Computed values

TmBiTe3 (space group P21/m)
functional: r2SCAN+D4
remark: 4f moments left out
magnetization M: 0.00 μB/atom

Dy4RuTe (space group Pnma), (103) surface
functional: r²SCAN
surface formation energy: 0.84 J/m^2

MnPt5Ge (space group P4/mmm)
functional: r²SCAN
lowest antisite pair formation energy: 1.18 eV

ordered Sb₂Se₂.₆₂₅S₀.₃₇₅ (space group P-1), Agᵢ
functional: r2SCAN+rVV10, against HSE06's band edges
donor ionization energy ΔE_D from the conduction band edge: 0.43 eV
acceptor energy level E_A measured from the top of the valence band: 1.05 eV
ionization energy of the deepest defect level, measured from the nearer band edge: 0.43 eV

CsC₂N₃ (space group P6₃/m)
functional: r²SCAN
magnetization M: 0.00 μB/atom

Ir₈TiNi₇La₁₆O₄₈ (space group P-1)
functional: r2SCAN+U
crystal density: 8.33 g/cm³
E_compound − E_competing phases: 10 meV/atom
DOS at E_F: 0.28 per eV per atom

Ni3GaSn2 (space group P6/mmm), (10-10) surface, no spin
functional: r²SCAN
surface formation energy: 1.19 J/m^2

Ti₂ScN (space group Cmmm), Sᵢ
functional: r²SCAN
single-atom sulfur binding energy in the host: 1.55 eV
volume occupied by a single inserted S atom: 18.1 Å^3
change in total magnetic moment of the cell on adding one S atom: 0.00 Bohr magnetons

Mo₃Ta₂Si (space group P6₃/mmc)
functional: r2SCAN+rVV10
crystal density: 11.65 g/cm³
E_compound − E_competing phases: 151 meV/atom
cohesive energy E_c: 6.81 eV per atom
DOS at E_F: 0.40 per eV per atom

Pb7CuZr8O24 (space group P1)
functional: B3LYP
formation energy from the elements: -2.68 eV per atom

ThCu2Si2 (space group I4/mmm)
functional: derived from r2SCAN, and from the RPA on the lowest face (on RPBE's orbitals, with r2SCAN's relaxation)
product of shear modulus and interatomic spacing divided by the surface energy in the random phase approximation: 13.5

Cr₂BaO₄ (space group Pmmn)
functional: r2SCAN+U
elastic shear modulus: 51 GPa
tensile modulus: 135 GPa

(331)-oriented Re₂MoTi surface (space group Fm-3m)
functional: r2SCAN+rVV10
workfunction: 4.46 eV

MnSi31B16P16 (space group C2)
functional: r²SCAN
B_0: 123 GPa

BiSb2Te3 (space group P-3m1)
functional: HSE
crystal density: 6.81 g/cm³
E_compound − E_competing phases: 10 meV/atom

Ga₅IrU (space group P4/mmm)
functional: r²SCAN
lowest antisite pair formation energy: 2.32 eV

V₂CaO₆ (space group C2/m)
functional: r2SCAN+U
crystal density: 3.10 g/cm³
E_compound − E_competing phases: -11 meV/atom

gamma-TeO₂ (space group P2₁2₁2₁)
functional: r²SCAN
formation energy from the elements: -1.08 eV per atom
lab value: TeO2 (P41212): formation enthalpy -77.1 kcal/mol (298 K)

ordered Mg₀.₇₅Cd₀.₂₅O (space group Pmn2₁)
functional: r²SCAN
magnetization M: 0.00 μB/atom

ordered MgSe₀.₅S₀.₅ (space group R-3m)
functional: HSE
calculated E_g^dir: 3.71 eV

(0001)-oriented ZnPt₂Ba₆ surface (space group P-31m)
functional: r²SCAN
workfunction: 2.70 eV

(120)-oriented CdGeN₂ surface (space group Pmc2₁)
functional: r²SCAN
surface formation energy: 1.33 J/m^2

FeTa₈ (space group I4/mmm)
functional: r²SCAN
remark: the magnetic order is undecided
maximum local magnetic moment: 1.81 Bohr magnetons
magnetic polarization J: 0.00 T
absolute DOS spin polarization at E_F: 0.00 %
energy of the lowest non-ferromagnetic order relative to the ferromagnetic state: -2 meV per magnetic atom

KSrTa2O6 (space group P4/mmm)
functional: r2SCAN+rVV10, with faces that a learned potential relaxed and DFT didn't
E_f (5 nm NP, from slabs relaxed by MLIP, not DFT): -2.984 eV per atom

Au₃K₃Sb₂ (space group R-3m)
functional: HSE
calculated E_gap: 1.40 eV

nevskite (BiSe), (0001) face
functional: r2SCAN+rVV10
workfunction: 4.90 eV

CrCu₇Y₂₄O₄₈ (space group P-1)
functional: r2SCANh
remark: the magnetic order is undecided
maximum local magnetic moment: 2.29 Bohr magnetons
magnetic polarization J: 0.03 T

Ni₇Ta (space group P-6m2)
functional: r²SCAN
volume: 11.3 Å^3/atom

(111)-oriented Fe₂O₃ surface (space group Ia-3), on: cation
functional: r²SCAN
energy change upon NH₃ adsorption on a metal or metalloid ion: -0.99 eV

Na2AgP (space group P63/mmc)
functional: r²SCAN
formation energy from the elements: -0.36 eV per atom

Be₂BaSi₂O₇ (space group Pmn2₁)
functional: r2SCAN+U ΔSCF, scaled to measurement
estimated E_abs (Ce³⁺, lowest 4f→5d): 4.38 eV

NiSrGe (space group Pnma)
functional: r²SCAN
elongation of the equilibrium crystal shape: 1.58
flatness of the crystal's equilibrium form: 1.17
surface area fraction of the dominant form on the equilibrium crystal shape: 32 %
weighted surface energy γ̄ (Wulff shape): 0.86 J/m^2
formation energy ΔE_f for a 5 nm crystallite: -0.390 eV per atom
sphericity (Wulff construction): 0.90